Calculated properties

Compound, Symmetry, Functional, Result
RbCaBr3 (rubidium calcium bromide), "Pnma, no. 62", r²SCAN+rVV10, root-mean-square displacement of Rb along one axis at 298 K 0.193 Å; root-mean-square displacement of Ca along one axis at 298 K 0.130 Å; root-mean-square displacement of Br along one axis at 298 K 0.177 Å
Cs4ZrO4, "P21/c, no. 14", r²SCAN+rVV10, root-mean-square displacement of Cs along one axis at 298 K 0.151 Å; root-mean-square displacement of Zr along one axis at 298 K 0.118 Å; root-mean-square displacement of O along one axis at 298 K 0.162 Å
tetragonal praseodymium orthovanadate, "I41/amd, no. 141", r²SCAN, root-mean-square displacement of Pr along one axis at 298 K 0.074 Å; root-mean-square displacement of V along one axis at 298 K 0.073 Å; root-mean-square displacement of O along one axis at 298 K 0.103 Å
MgZn2S3, Imm2, r²SCAN, root-mean-square displacement of Mg along one axis at 298 K 0.107 Å; root-mean-square displacement of Zn along one axis at 298 K 0.106 Å; root-mean-square displacement of S along one axis at 298 K 0.095 Å
SmOBr, P4/nmm, r²SCAN+rVV10, root-mean-square displacement of Sm along one axis at 298 K 0.085 Å; root-mean-square displacement of O along one axis at 298 K 0.090 Å; root-mean-square displacement of Br along one axis at 298 K 0.111 Å
KPrF4, "Pnma, no. 62", r²SCAN, root-mean-square displacement of K along one axis at 298 K 0.117 Å; root-mean-square displacement of Pr along one axis at 298 K 0.076 Å; root-mean-square displacement of F along one axis at 298 K 0.104 Å
PtGe2Te2S2, "C2/m, no. 12", r²SCAN+rVV10, root-mean-square displacement of Pt along one axis at 298 K 0.080 Å; root-mean-square displacement of Ge along one axis at 298 K 0.096 Å; root-mean-square displacement of Te along one axis at 298 K 0.088 Å; root-mean-square displacement of S along one axis at 298 K 0.111 Å
AgCrO2 (silver chromite), "P2/c, no. 13", r²SCAN+U, root-mean-square displacement of Ag along one axis at 298 K 0.087 Å; root-mean-square displacement of Cr along one axis at 298 K 0.062 Å; root-mean-square displacement of O along one axis at 298 K 0.072 Å
BaLu2S4, "Pnma, no. 62", r²SCAN, root-mean-square displacement of Ba along one axis at 298 K 0.091 Å; root-mean-square displacement of Lu along one axis at 298 K 0.082 Å; root-mean-square displacement of S along one axis at 298 K 0.087 Å
Rb2Si4O9, "P63/m, no. 176", r²SCAN, root-mean-square displacement of Rb along one axis at 298 K 0.102 Å; root-mean-square displacement of Si along one axis at 298 K 0.059 Å; root-mean-square displacement of O along one axis at 298 K 0.083 Å
Sr2VS4, "Pnn2, no. 34", r²SCAN+rVV10, root-mean-square displacement of Sr along one axis at 298 K 0.141 Å; root-mean-square displacement of V along one axis at 298 K 0.102 Å; root-mean-square displacement of S along one axis at 298 K 0.123 Å
Cs5As2Br12, R-3m, r²SCAN+rVV10, root-mean-square displacement of Cs along one axis at 298 K 0.187 Å; root-mean-square displacement of As along one axis at 298 K 0.145 Å; root-mean-square displacement of Br along one axis at 298 K 0.172 Å
NaMgSb, "P4/nmm, no. 129", r²SCAN+rVV10, root-mean-square displacement of Na along one axis at 298 K 0.177 Å; root-mean-square displacement of Mg along one axis at 298 K 0.116 Å; root-mean-square displacement of Sb along one axis at 298 K 0.109 Å
NiAs-type rhodium monotelluride, -, r²SCAN, root-mean-square displacement of Rh along one axis at 298 K 0.098 Å; root-mean-square displacement of Te along one axis at 298 K 0.082 Å
ordered K2NaSb0.5As0.5, "P-6m2, no. 187", r²SCAN+rVV10, root-mean-square displacement of K along one axis at 298 K 0.171 Å; root-mean-square displacement of Na along one axis at 298 K 0.172 Å; root-mean-square displacement of Sb along one axis at 298 K 0.125 Å; root-mean-square displacement of As along one axis at 298 K 0.132 Å
SrAgF4, "C2/m, no. 12", r²SCAN, root-mean-square displacement of Ag along one axis at 298 K 0.110 Å; root-mean-square displacement of Sr along one axis at 298 K 0.093 Å; root-mean-square displacement of F along one axis at 298 K 0.124 Å
Mg2Pt3O8, "C2/m, no. 12", r²SCAN, root-mean-square displacement of Mg along one axis at 298 K 0.080 Å; root-mean-square displacement of Pt along one axis at 298 K 0.059 Å; root-mean-square displacement of O along one axis at 298 K 0.077 Å
FePS, "Pmn21, no. 31", r²SCAN, root-mean-square displacement of Fe along one axis at 298 K 0.053 Å; root-mean-square displacement of P along one axis at 298 K 0.059 Å; root-mean-square displacement of S along one axis at 298 K 0.058 Å
NaLiSi2O5·2H2O, "C2/c, no. 15", r²SCAN, root-mean-square displacement of Na along one axis at 298 K 0.132 Å; root-mean-square displacement of Li along one axis at 298 K 0.110 Å; root-mean-square displacement of H along one axis at 298 K 0.177 Å; root-mean-square displacement of Si along one axis at 298 K 0.075 Å; root-mean-square displacement of O along one axis at 298 K 0.111 Å
PrSF, "P4/nmm, no. 129", r²SCAN, root-mean-square displacement of Pr along one axis at 298 K 0.071 Å; root-mean-square displacement of S along one axis at 298 K 0.079 Å; root-mean-square displacement of F along one axis at 298 K 0.091 Å
SrCo(SeO4)2, "R-3, no. 148", r²SCAN+U, root-mean-square displacement of Sr along one axis at 298 K 0.126 Å; root-mean-square displacement of Co along one axis at 298 K 0.087 Å; root-mean-square displacement of Se along one axis at 298 K 0.081 Å; root-mean-square displacement of O along one axis at 298 K 0.109 Å
BaBiGaO4, "P21/m, no. 11", r²SCAN, root-mean-square displacement of Ba along one axis at 298 K 0.115 Å; root-mean-square displacement of Bi along one axis at 298 K 0.115 Å; root-mean-square displacement of Ga along one axis at 298 K 0.106 Å; root-mean-square displacement of O along one axis at 298 K 0.145 Å
natisite-type lithium vanadyl silicate, -, r²SCAN+U, root-mean-square displacement of Li along one axis at 298 K 0.151 Å; root-mean-square displacement of V along one axis at 298 K 0.066 Å; root-mean-square displacement of Si along one axis at 298 K 0.063 Å; root-mean-square displacement of O along one axis at 298 K 0.092 Å
Sc4Ru7Ge6, "Im-3m, no. 229", r²SCAN, root-mean-square displacement of Sc along one axis at 298 K 0.089 Å; root-mean-square displacement of Ru along one axis at 298 K 0.067 Å; root-mean-square displacement of Ge along one axis at 298 K 0.070 Å